According to N12, a neutral missing Sr atom in Sr2Au4ZnSi3 (space group #115) (30-atom supercell, elemental reference states) (remark: doubtful: it includes the strain energy of another functional's geometry) has a defect formation enthalpy ΔH_f of 3.29 eV. According to PET-OMAD-S (machine-learned potential), TiCu2Al4 (space group R3m) (remark: without LO-TO splitting) has a highest-frequency Γ mode without LO–TO splitting of 339 1/cm. According to HSE06, AlB2As3 (1 0 0) (space group #119) (3.5 Å slab) has a theoretical band gap E_g of 1.38 eV. At the HSE06 level, Y2SbTe (space group #166) shows an electronic DOS in a window of about ±0.2 eV centered on the Fermi energy of 0.347 states/eV per atom and a mean carrier speed at the Fermi energy of 7.517 10⁵ m/s. According to r2SCAN, a Ni-for-Co substitution in CoPdCuSn (space group #156) (1/9 substitution) has an electronic DOS in a window of about ±0.4 eV centered on the Fermi energy of 0.839 states/eV per atom. At the PBEsol level, a neutral missing O atom (next to 2 Ga and 1 Ta) in GaTaO4 (space group #30) (24-atom supercell, elemental reference states) shows a defect formation enthalpy ΔH_f of 4.92 eV. At the r²SCAN+rVV10 level, a Zn-for-Mg substitution in MgPt2 (space group #141) (1/8 substitution) shows an electronic DOS in a window of about ±0.4 eV centered on the Fermi energy of 0.425 states/eV per atom. According to r2SCAN, an Al-for-Pb substitution (site 2 of 2) in Pb4CdTe5 (space group #12) (1/12 substitution) has a ΔE_sub of 0.92 eV. At the vdW-DF2 level, a Hf-for-Ca substitution in Ca2Rh4NiB4 (space group #69) (1/8 substitution) (remark: doubtful: it includes the strain energy of another functional's geometry) shows a ΔE_sub of 1.34 eV. At the r2SCAN level, the (110) surface of Sr4CaTe5 (space group I4/mmm) (6.6 Å film) shows a theoretical min. direct gap of 2.510 eV. At the vdW-DF-C09 level, Mo4Pd7Pt (space group #5) (remark: doubtful: it includes the strain energy of another functional's geometry) shows a formation energy of -0.17 eV atom⁻¹. At the r²SCAN+D3(BJ) level, a Na-for-Sr substitution in SrPdSb (space group #109) (1/10 substitution) shows an electronic DOS in a window of about ±0.4 eV centered on the Fermi energy of 0.435 states/eV per atom.